Calculated properties

Calculations on an O atom (bonded to 2 In and 1 Ga; 3.08 Å from the defect) at interstitial H (charge -1; as a hydroxyl; nearest metals Ga at 2.5 Å, Ga at 2.6 Å, In at 2.8 Å, Ga at 3.1 Å and Ga at 3.1 Å) in amorphous multicomponent oxide with In, Ga and Zn cations in a mole ratio of 2:1:1 with r²SCAN (remark: such values missed their lab check; a learned potential made the glass; it may ionize in a larger cell; metals trap two of the electrons, and in HSE06 such forms are almost never as stable as charge +1; includes a lasting rearrangement of the glass) yield a ¹⁷O quadrupolar coupling constant C_Q of 4.14 MHz and a quadrupolar asymmetry of 0.75.
Calculations on C11b WSi2 (114)[1-10] symmetric tilt grain boundary containing interstitial F (one impurity atom per 0.82 nm²) with r²SCAN (remark: not checked against measurements) yield a Rice-Wang strengthening energy per solute atom (positive = strengthening, negative = embrittling), solute in its most stable site on either fracture surface of -3.41 eV, a ΔW_sep (solute at its lowest-energy fracture-surface site) of -0.67 J/m^2 and an energy to transfer the solute from an interstitial site in bulk WSi2 to its most stable site on either fracture surface of -7.03 eV.
Calculations on the Σ3 (110) twist grain boundary in fcc Rh with RPBE (remark: the same calculation in r2SCAN missed its lab check) yield a grain boundary formation energy of 1.110 J/m^2.
Calculations on an O atom (bonded to 1 In, 1 Ga and 2 Zn; 3.71 Å from the defect) at an O vacancy holding two H (charge +2; as one H on metal and a hydroxyl; the missing O was bonded to 2 In and 2 Zn; nearest metals In at 2.2 Å, In at 2.6 Å, Zn at 2.7 Å, Zn at 3.0 Å and In at 3.8 Å) in amorphous multicomponent oxide with In, Ga and Zn cations in a mole ratio of 2:1:2 with LAK on r2SCAN geometries (remark: such values missed their lab check; a learned potential made the glass; the structure isn't a minimum in HSE06) yield a ¹⁷O quadrupolar coupling constant C_Q of -3.45 MHz.
Calculations on an O atom (neighbours Ga at 1.96 Å (which has 5 O), In at 2.08 Å (4 O), Zn at 2.24 Å (5 O), In at 2.26 Å (6 O); 3.51 Å from the defect) at an O vacancy (charge +1; the missing O was bonded to 2 In and 1 Ga; nearest metals In at 2.0 Å, In at 2.1 Å, Ga at 2.3 Å, Ga at 3.5 Å and In at 3.8 Å) in amorphous InGaZnO4 (cooled at 270 K/ps) with r²SCAN (remark: a learned potential made the glass; this form is never the stable one in HSE06) yield a spin-up minus spin-down s-electron count in the atomic PAW sphere of 0.006 electrons and an atomic p spin population (PAW sphere) of 0.084 electrons.
Calculations on the gas-phase reaction Ga(iPr)3 + HF → Ga(iPr)2F + C3H8 with ωB97M(2)//PBE0-D3(BJ) (remark: not checked against measurements; the barrier from the reactants' complex may be much higher) yield a one-step enthalpic barrier at 298 K, measured from the isolated reactants of 12.5 kJ mol⁻¹.
Calculations on the bond scission of adsorbed Ta(CH3)Cl4 that gives TaCl4* and CH3* on the Al-terminated (110) surface of Al3Ta with harmonic transition-state theory on optB88-vdW//rev-vdW-DF2 (remark: the same calculation in rev-vdW-DF2 missed its lab check on barriers; the program warned about an electronic state) yield a log10 of the site-normalized backward rate constant in s⁻¹ at unit coverages, 300 °C of -0.1.
With HSE06, we obtain for K on Si's site in GeSi3 (P-4m2) (an ordered alloy, on the 2g site with 2 Si + 2 Ge neighbours at a mean 2.38 Å) (remark: may be too deep; this method missed its lab check) a (0/+) level relative to the valence band maximum of 0.19 eV and a (0/+) level's depth below the conduction band minimum of 0.73 eV.